First-principles data

Calculations on tetragonal SrNiGe3 (#107) with PBEsol yield a density of states within about 0.2 eV of the Fermi level of 0.330 states/eV per atom, a shear modulus (Hill average) of 45.29 GPa, a Young's modulus (Hill average) of 115.4 GPa, an elastic constant C11 of 134.1 GPa, an elastic constant C12 of 60.03 GPa and an elastic constant C13 of 59.01 GPa. Calculations on the (001) facet of orthorhombic Zr2Sn (#62) (4.6 Å film) with LDA (remark: doubtful: it includes the strain energy of another functional's geometry) yield a surface energy of 1.92 J/m2. Calculations on the (100) facet of tetragonal AuAg2In (#119) (4.2 Å film) with PET-OMat-S (machine-learned potential) yield a surface energy of 0.66 J/m2. With PBEsol+DMFT, we obtain for cubic TaVFe4 (#216) a largest lasting moment of a d shell in the paramagnet of 0.823 μB and a largest instantaneous moment of a d shell of 2.051 μB. Calculations on the (101) surface of KRh2P2 (I4/mmm) (3.7 Å film) with HSE06 (remark: doubtful) yield a work function of 4.16 eV. Calculations on As on the Sn site (site 2 of 2) in rhombohedral Sn3Te4 (#166) (1 in 12) with optB86b-vdW (remark: doubtful: it includes the strain energy of another functional's geometry) yield a substitution energy of 0.65 eV. Calculations on L12 CrCo3 with BLYP yield a density of states within about 0.4 eV of the Fermi level of 1.723 states/eV per atom and a largest spin moment on one atom of 0.000 μB. With PBEsol, we obtain for tetragonal CsKTeCl4I2 (#119) an onset of strong absorption (10 per μm) of 2.119 eV, a reflectance at 589 nm of 29.68 %, a refractive index at 589 nm of 3.340, an extinction coefficient at 589 nm of 0.405, a refractive index at 193 nm of 2.100 and an extinction coefficient at 193 nm of 0.534. Calculations on Cl on the Se site (site 2 of 3) in hexagonal La3MnGaSe7 (#173) (1 in 28) with LDA (remark: not the ground state; doubtful: it includes the strain energy of another functional's geometry) yield a substitution energy of -0.57 eV. With HISS, we obtain for the (010) facet of monoclinic ScHf2Zr3N6 (#12) (4.8 Å film) (remark: doubtful: it includes the strain energy of another functional's geometry) a surface energy of 3.43 J/m2. With WC, we obtain for Cd on the Hf site (4-fold site) in tetragonal Hf3Si2 (#127) (16.7% Cd) a density of states within about 0.4 eV of the Fermi level of 0.408 states/eV per atom. Calculations on the (11-20) surface of La2AsSb (P63/mmc) (11.0 Å film) with r2SCAN (remark: doubtful: the gap is so narrow that the bands may be crossed or inverted) yield a calculated smallest direct gap of 0.188 eV. With HSE06, we obtain for the (100) facet of tetragonal CaCu2GeS4 (#121) (5.8 Å film) an electron affinity of 3.43 eV. With PET-OMAD-S (machine-learned potential), we obtain for neutral antisite Ag on the Cu sublattice (14-fold site) in orthorhombic Ag2Cu3Al8 (#65) (26-atom cell, from the pure elements) a defect formation energy of 0.69 eV. With PBEsol, we obtain for tetragonal LaPt2Zn2 (#139) a density of states within about 0.4 eV of the Fermi level of 0.438 states/eV per atom. Calculations on neutral antisite Sb on the Bi sublattice in monoclinic SrZnBiSb (#12) (32-atom cell) with HSE06 yield a calculated gap between filled and empty levels of 0.000 eV.